Calculated properties

Within rev-vdW-DF2//r²SCAN+rVV10, tricarbonyl(1,3-cyclohexadiene)ruthenium adsorbed on a full inhibitor layer of pyridine (bound by pyridine → C5H4N* + ½ H2; 4.7 per nm²) on bare Cu(111) (1.48 nm² cell) (remark: not checked against measurements) is found to have an adsorption energy for molecular (undissociated) adsorption, negative if favorable of -0.37 eV.
Within HSE06-D3(BJ)//r²SCAN+rVV10, bis(cyclopentadienyl)ruthenium adsorbed on hydroxylated monoclinic HfO2(-111), with 2.3 terminal OH and 2.3 bridging OH per nm² (1.31 nm² cell) (remark: not checked against measurements; the reference surface relaxed to a lower form) is found to have an adsorption energy for molecular (undissociated) adsorption, negative if favorable of -0.97 eV.
Si(NCO)4 adsorbed on a full inhibitor layer of (dimethylamino)trimethylsilane (bound by SiMe3(NMe2) + H* → SiC3H9* + C2H7N; 2.8 per nm²) on amorphous SiO2 surface bearing 4.1 OH groups per nm² (lateral cell area: 1.45 nm²) was studied in rev-vdW-DF2//r²SCAN+rVV10 (remark: not checked against measurements; one patch of a glass that a learned potential made; the slab has a lower form), where its adsorption energy for molecular (undissociated) adsorption, negative if favorable equals -0.60 eV.
H2 adsorbed on TiN(111), with a full layer of O in the places of the next N, and H on one O in three, carrying the product of O-H* + Ru(tmm)(CO)3 → O-Ru(CO)3(tmm·H)* (lateral cell area: 0.93 nm²) was studied in rev-vdW-DF2//r²SCAN+rVV10 (remark: not checked against measurements; the precursor's own reaction is doubtful; the reference surface relaxed to a lower form), where its adsorption energy for molecular (undissociated) adsorption, negative if favorable equals -0.11 eV.
Within optB88-vdW//r²SCAN+rVV10, MoCl5 adsorbed on a full inhibitor layer of pinacolborane (bound by HBpin → BC6H12O2* + ½ H2; 2.7 per nm²), less one molecule per cell, on bare W(110) slab (lateral cell area: 1.48 nm²) (remark: not checked against measurements) is found to have an adsorption energy for molecular (undissociated) adsorption, negative if favorable of -6.12 eV.
Within optB88-vdW//r²SCAN+rVV10, tricarbonyl(trimethylenemethane)ruthenium adsorbed on a full inhibitor layer of diethyl sulfide (bound by Et2S → C2H5S* + C2H5*; 2.5 per nm²), less one molecule per cell, on bare Ru(0001) slab (lateral cell area: 1.57 nm²) (remark: not checked against measurements; the inhibitors move aside, over an unknown barrier) is found to have an adsorption energy for molecular (undissociated) adsorption, negative if favorable of -3.30 eV.